First-principles data

crystal & symmetry & system & experimental value & functional & remark & result \\
\hline
fluorite-type BaF₂ & - & - & shear modulus 25.2 GPa, Young's modulus 65 GPa, C11 90 GPa (300 K), C12 41.57 GPa (single crystal, 298 K), C44 25.4 GPa (CaF2 type, single crystal, 298 K) & PET-OMAD-S (machine-learned potential) & - & G_VRH 22.17 GPa; Young's modulus E in the Hill approximation 59.57 GPa; elastic tensor component C11 91.61 GPa; elastic tensor component C12 49.42 GPa; elastic tensor component C44 22.91 GPa; highest Γ-point phonon frequency of the simulation cell 307.2 cm⁻¹ \\
MgHgSe2 & P3m1 & - & - & PW91 & doubtful: the gap is so narrow that the bands may be inverted & harmonic mean of the directional hole effective masses 0.125 mₑ \\
Li₃Sb & Fm3̄m, no. 225 & - & - & DFT (PBEsol) & - & harmonic mean of the directional hole effective masses 0.276 mₑ; G_VRH 27.91 GPa; Young's modulus E in the Hill approximation 65.75 GPa; elastic tensor component C11 48.91 GPa; elastic tensor component C12 26.57 GPa \\
Cu₂Ga & I4/mmm, no. 139 & - & - & DFT (PBEsol) & - & E_f -0.09 eV per atom \\
Ga₂Sr & P6/mmm, no. 191 & - & - & DFT (r2SCAN) & - & E_f -0.60 eV per atom \\
AlTi & P6̄m2, no. 187 & (3+3) SL & - & EAM (force field) & - & volume per atom 17.6 Å3/atom \\
Ti₃LuH₈ & Pm3̄m, no. 221 & - & - & DFT (PBEsol) & - & polycrystalline longitudinal sound velocity 5.640 km s⁻¹; speed of sound (shear waves, polycrystal) 2.607 km s⁻¹; Debye temperature derived from elastic moduli 442.7 K \\
ZnZr & Pm3̄m, no. 221 & - & - & DFT-LDA & doubtful & avg. Fermi velocity v_F 2.989 10⁵ m/s \\